Computed values

* strontium nickel silicide SrNiSi₂ (R3̄m): r²SCAN bulk modulus K 88 GPa
* Sc-Nb-Pt compound ScNbPt₆ (P4/mmm): r²SCAN bulk modulus K 243 GPa